| Formula | System | Functional | Remark | Result |
|---|---|---|---|---|
| La+W co-substituted Hf0.5Zr0.5O2 with the tetragonal P42/nmc structure (cation-site fractions: 12.5% La, 6.25% W) | stress-free, one quasi-random Hf13Zr13La4W2O64 cell | r2SCAN+rVV10 | the tetragonal cell is distorted, and is tetragonal only on average | effective number of nearest neighbors of W 5.5; mean bond length around W 1.897 Å; effective number of nearest neighbors of O 3.0; mean bond length around O 2.118 Å |
| Ca-W co-doped m-Hf0.5Zr0.5O2 (P21/c), 6.25 cat% Ca and 6.25 cat% W | stress-free, one quasi-random Hf14Zr14Ca2W2O64 cell | r2SCAN+rVV10 | - | effective number of nearest neighbors of W 6.3; mean bond length around W 1.972 Å; effective number of nearest neighbors of O 3.3; mean bond length around O 2.122 Å |
| polar orthorhombic (Pca21) Hf0.5Zr0.5O2 with W on 12.5% of the cation sites and compensating vacancies on 6.25% of the cation sites | stress-free, one quasi-random Zr14Hf12W4O64 cell | r2SCAN+rVV10 | the polar phase is strongly distorted | effective number of nearest neighbors of W 5.5; mean bond length around W 1.898 Å; effective number of nearest neighbors of Hf 6.2; mean bond length around Hf 2.109 Å; effective number of nearest neighbors of Zr 6.1; mean bond length around Zr 2.117 Å |
| rutile TiO2 supercell (8 formula units) with 2 Y and 1 W substituting for Ti atoms | lowest arrangement found, stress-free, space group Imm2 | r2SCAN+rVV10 | not checked against measurements | effective number of neighbours coordinating tungsten 4; largest deviation of W from its ideal lattice site 0.38 Å; mean bond distance around Y 2.224 Å; smallest nearest-neighbor distance around Y 2.189 Å; effective number of neighbours coordinating yttrium 6; largest deviation of Y from its ideal lattice site 0.21 Å |